Computed values

At the one-shot HSE06 on r²SCAN+rVV10 orbitals and geometries level, a freestanding HfO$_2$ membrane with (110) faces and 7 cation layers, derived from the cubic Fm-3m polymorph (both faces clean, not allowed to lower its symmetry) (remark: not checked against measurements; keeps its phase only while its symmetry is held) shows a surface energy γ (mean of both faces) of 1.54 J m-2 and an E$_{rel}$ (reference: bulk monoclinic P21/c) of 731.8 meV per cation.

At the r²SCAN+rVV10 level, a free-standing (110) film of 8 cation layers cut from polar orthorhombic (Pca21) ZrO2 (polar axis c, with 3 HCl taken up on each face per 37 Å² cell) (remark: not checked against measurements) shows a surface energy γ (mean of both faces, relative to the crystal and free HCl at 0 K) of -0.39 J m-2, an energy above the monoclinic bulk (space group P21/c), with HCl referenced to the free molecule at 0 K of -77.8 meV per cation, a bulk energy difference ΔE, parent phase minus monoclinic (P21/c) phase of 34.8 meV per cation and a mean HCl uptake energy per molecule, relative to the adsorbate-free film (negative if downhill) of -1.758 eV.

At the r²SCAN+rVV10 level, a free-standing (100) film of 6 cation layers cut from monoclinic (P21/c) Hf0.5Zr0.5O2 (Hf and Zr in alternate planes, at -1.5% biaxial strain, bare) (remark: not checked against measurements) shows a surface energy γ (mean of both faces, relative to the equally strained crystal) of 2.12 J m-2, a ΔE vs. unstrained bulk m-phase (P21/c) of 606.7 meV per cation, an excess energy of the equally strained parent bulk over the zero-strain bulk monoclinic polymorph (P21/c) of 19.3 meV per cation and a magnitude of the vacuum potential step across the slab of 0.00 eV.